{"formula": "In₅Al₂As₄P₃", "sg": "R3m", "case": "+6.75% shear strain between [1-100] and [0001]", "xc": "DFT-HSE06", "softest optical mode frequency at q = 0 (negative if unstable) [cm⁻¹]": 28.34}